Formula, Case, Theory, Net spin on the atom (in its Voronoi cell) [electrons]
Si, "substitutional Pt dopant neighboring a C interstitial, charge +1, spin 1/2, about Cs symmetry, nucleus: Si with 1 C at 1.84 Å, 3 Si at 2.33 to 2.44 Å and 1 Pt at 2.68 Å, 1.84 Å from the atom with the most spin", r2SCAN on HSE06 geometries, 0.003